Computed values

KAgF2 [I41/amd], element: K, temperature: 600, vacancies: 2 by PET-MAD, by classical dynamics (remark: an upper limit) -> log10 of the K tracer diffusion coefficient (or its upper bound) at 600 K with 2% K vacancies, from MD with a universal interatomic potential -6.82 cm²/s, log₁₀ σ_K (ionic, 600 K, 2% of K sites vacant, universal-potential MD, value or upper limit) -2.19 S/cm